{"compound": "Sc3InAl2N6", "space_group": "#38", "system": "+1.2% strain applied along the [010] axis", "method": "HSE06", "calculated smallest direct gap [eV]": 1.886, "energy relative to the unstrained structure [meV/atom]": 1.246, "applied uniaxial stress (σ > 0 for tension) [GPa]": 3.226}
{"compound": "PbCdS2", "space_group": "P3m1", "method": "PBEsol", "average electron effective mass [m_e]": 0.39}